Formula & Symmetry & Functional & Remark & Result \\
\hline
Zn$_{4}$MgTe$_{5}$ & P3m1, No. 156 & HSE06 with spin–orbit coupling & - & Seebeck coefficient along a at zero doping and T = 900 K -720 uV/K; Seebeck coefficient along c at zero doping and T = 900 K -1034 uV/K \\
Zr3AlC2 MAX phase & P63/mmc & HSE06 with spin–orbit coupling & - & intrinsic S at 300 K 4 uV/K; intrinsic S at 600 K 9 uV/K; intrinsic S at 900 K 13 uV/K \\
W$_{2}$CuYO$_{8}$ & P$\bar{1}$, No. 2 & r2SCAN with spin–orbit coupling & The undoped crystal's own electrons and holes change the coefficient by 10 μV/K or more up to 10¹⁸ per cm³ at 900 K, and the second set's often at heavier doping and lower temperature too. Those values hang on the gap, and on giving electrons and holes the same relaxation time. r2SCAN usually makes a gap too narrow. HSE06 gives these bands a gap of 2.35 eV & intrinsic thermopower along the third most conductive direction at 600 K -14 uV/K \\
Ge$_{4}$SiS$_{6}$ & Cc, No. 9 & HSE06 with spin–orbit coupling & - & intrinsic S at 900 K -475 uV/K \\
Ba$_{5}$Sb$_{2}$O$_{2}$ & P4/mmm, No. 123 & HSE06 with spin–orbit coupling & - & Seebeck coefficient along a at zero doping and T = 300 K 478 uV/K; Seebeck coefficient along c at zero doping and T = 300 K -766 uV/K \\
ZnBa$_{2}$SbP & P2$_{1}$/m, No. 11 & r2SCAN with spin–orbit coupling & The undoped crystal's own electrons and holes change the coefficient by 10 μV/K or more up to 10¹⁸ per cm³ at 600 K and up to 10¹⁹ at 900 K, and the second set's often at heavier doping and lower temperature too. Those values hang on the gap, and on giving electrons and holes the same relaxation time. r2SCAN usually makes a gap too narrow. HSE06 gives these bands a gap of 0.92 eV & intrinsic S at 300 K 410 uV/K \\
Bi4Te3Se3 & Cm & r2SCAN with spin–orbit coupling & The undoped crystal's own electrons and holes change the coefficient by 10 μV/K or more up to 10¹⁸ per cm³ at 300 K, up to 10¹⁹ at 600 K and up to 10²⁰ at 900 K, and the second set's often at heavier doping and lower temperature too. Those values, of which some even have their sign reversed, hang on the gap, and on giving electrons and holes the same relaxation time. r2SCAN usually makes a gap too narrow. HSE06 gives these bands a gap of 0.21 eV & Seebeck coefficient along the most conductive principal axis at 300 K without doping -26 uV/K; intrinsic thermopower along the second most conductive direction at 900 K -49 uV/K \\
Al$_{2}$BiS$_{4}$ & P4/nnc, No. 126 & r2SCAN with spin–orbit coupling & - & Seebeck coefficient along a at zero doping and T = 900 K 217 uV/K \\
SrSnSe2 & Cm & HSE06 with spin–orbit coupling & - & intrinsic thermopower along the second most conductive direction at 300 K 149 uV/K \\
Nb$_{2}$CuSrO$_{6}$F & I$\bar{4}$m2, No. 119 & HSE06 with spin–orbit coupling & - & Seebeck coefficient along a at zero doping and T = 600 K -1032 uV/K \\
stibnite (Sb$_{2}$S$_{3}$) & - & r2SCAN with spin–orbit coupling & - & Seebeck coefficient along a at zero doping and T = 600 K 273 uV/K; thermopower S (undoped, b direction, 600 K) -841 uV/K; Seebeck coefficient along c at zero doping and T = 600 K 49 uV/K \\
Sn$_{3}$Mg$_{5}$K$_{2}$ & I4/mmm, No. 139 & r2SCAN with spin–orbit coupling & The undoped crystal's own electrons and holes change the coefficient by 10 μV/K or more up to 10²¹ per cm³ at 300 K, up to 10²¹ at 600 K and up to 10²¹ at 900 K, and the second set's often at heavier doping and lower temperature too. Those values, of which some even have their sign reversed, hang on the overlap, and on giving electrons and holes the same relaxation time. r2SCAN can close a real gap. HSE06 gives these bands no gap & Seebeck coefficient along c at zero doping and T = 900 K -21 uV/K \\